The Pb_Al defect (site 2 of 3) in Mg₅Al₃ (Amm2, orthorhombic) (1 out of 24) was studied in PBE+D3(BJ), where its density of states within about 0.4 eV of the Fermi energy equals 0.413 states/eV per atom.

The Sn_Zn defect (site 1 of 6) in MgZn₃O₄ (P3m1, trigonal) (dopant: Sn, 4.17%) was studied in GGA-PBEsol, where its lattice constant a equals 3.260 Å, its lattice parameter c equals 20.92 Å, its mean dopant–neighbour distance over the 4 closest atoms equals 2.175 Å and its relative change in mean atomic volume equals 1.454 %.

Within PET-OMAD-S (machine-learned potential), the (110) facet of SrMgSe₂ (P4/mmm, tetragonal) (thickness t = 5.9 Å) is found to have a surface energy γ of 0.27 J/m2.

The neutral Cᵢ defect in HfTa₂Nb₃N₆ (Pm, monoclinic) (24-atom supercell, elemental reference states) was studied in DFT-LDA (remark: doubtful: it includes the strain energy of another functional's geometry), where its ΔEf equals 4.25 eV.